DFT results

DFT (r2SCAN) predicts that CaGa [#63] has a smallest principal plasma frequency of 2.37 eV, a max. eigenvalue of the ωp tensor of 6.15 eV, a root-mean-square Fermi speed ⟨v_F²⟩^(1/2) of 6.18 10⁵ m/s, a ρλ of 18.6 10⁻¹⁶ Ω m², a best-axis ρλ product of 9.5 10⁻¹⁶ Ω m² and a (ρλ)_max (worst axis) of 39.8 10⁻¹⁶ Ω m². r2SCAN, of the electrons alone, at long wavelengths predicts that RbSiF5 [R32] has a refractive index (RI) of 1.354 and a n_max − n_min of 0.006.